First-principles data

## reorganized form of the bare monoclinic ZrO2 (001) facet after HCl adsorption to a coverage of 11.2 nm⁻², 1.07 nm² slab cell
r²SCAN+rVV10 results
remark: a rebuilt layer, which a real surface needn't reach
mean Bader charge of added H bonded to 1 O: 0.63 e
mean H-O bond length for added hydrogen bonded to 1 O: 0.977 Å

## initially bare α-Al2O3(1-102), after adsorbing 12.3 HF per nm², 1.22 nm² cell
r²SCAN+rVV10 results
remark: a rebuilt layer, which a real surface needn't reach
mean Bader charge of added H bonded to 1 O: 0.65 e
mean H-O bond length for added hydrogen bonded to 1 O: 0.988 Å

## 4H-SiC(11-20) with 29.8 O per nm² adsorbed onto the initially bare surface, 1.07 nm² slab cell
r²SCAN+rVV10 results
remark: a rebuilt layer, which a real surface needn't reach
mean Bader charge of added O bonded to 2 Si: -1.68 e
mean O-Si bond length for added oxygen bonded to 2 Si: 1.634 Å

## Cu(100) surface carrying 15.8 adsorbed sulfur atoms per nm², with no termination before adsorption, 1.01 nm² slab cell
r²SCAN+rVV10 results
remark: a rebuilt layer, which a real surface needn't reach
average Bader charge of added S bonded to 6 Cu, at least one of which lies more than 0.6 Å above it: -0.79 e
average distance between added S and its bonded Cu neighbors (6 in all, at least one more than 0.6 Å above it): 2.319 Å

## HF/GeO2(110) (rutile, 1.9 molecules nm⁻² adsorbed on the clean surface), 1.07 nm² slab cell
r²SCAN+rVV10 results
remark: sensitive to the slab's thickness
mean Bader charge of added F bonded to 1 Ge: -0.74 e
mean F-Ge bond length for added fluorine bonded to 1 Ge: 1.764 Å

## initially bare Si(111), with adatoms and rest atoms (2×2), after adsorbing 7.8 HF per nm², 1.53 nm² cell
r²SCAN+rVV10 results
remark: a rebuilt layer, which a real surface needn't reach
mean Bader charge of added F bonded to 1 Si: -0.86 e
mean F-Si bond length for added fluorine bonded to 1 Si: 1.584 Å

## initially bare Ir(100), after adsorbing 0.9 I per nm², 1.18 nm² cell
r²SCAN+rVV10 results
mean Bader charge of added I bonded to 4 Ir: 0.09 e
mean I-Ir bond length for added iodine bonded to 4 Ir: 2.734 Å

## Ge(111), with one Cl on each top Ge atom, after adsorbing 1.6 O per nm², 1.25 nm² cell
r²SCAN+rVV10 results
remark: a rebuilt layer, which a real surface needn't reach
average Bader charge of added O bonded to 2 Ge, at least one of which lies more than 0.6 Å above it: -1.30 e
average distance between added O and its bonded Ge neighbors (2 in all, at least one more than 0.6 Å above it): 1.789 Å

## α-quartz SiO2(0001), F coverage 9.7 nm⁻², following replacement of 4.2 O nm⁻² with 2 F per replaced O, 1.44 nm² slab cell
r²SCAN+rVV10 results
mean Bader charge of added F bonded to 1 Si: -0.86 e
mean F-Si bond length for added fluorine bonded to 1 Si: 1.570 Å

## restructured clean β-Si3N4(0001) after a surface uptake of 4.7 HF nm⁻², 1.50 nm² slab cell
r²SCAN+rVV10 results
remark: a rebuilt layer, which a real surface needn't reach
mean Bader charge of added F bonded to 1 Si: -0.88 e
mean F-Si bond length for added fluorine bonded to 1 Si: 1.589 Å

## initially clean anatase TiO2(001) after adsorption of 0.8 HBr/nm², 1.28 nm² slab cell
r²SCAN+rVV10 results
remark: a rebuilt layer, which a real surface needn't reach; the starting surface has a lower form
mean Bader charge of added Br bonded to 2 Ti: -0.59 e
mean Br-Ti bond length for added bromine bonded to 2 Ti: 2.631 Å

## initially bare Rh(111), after adsorbing 16.1 F per nm², 0.75 nm² cell
r²SCAN+rVV10 results
remark: a rebuilt layer, which a real surface needn't reach; r2SCAN+rVV10's magnetism here may be an artefact
mean Bader charge of added F bonded to 2 Rh: -0.57 e
mean F-Rh bond length for added fluorine bonded to 2 Rh: 2.037 Å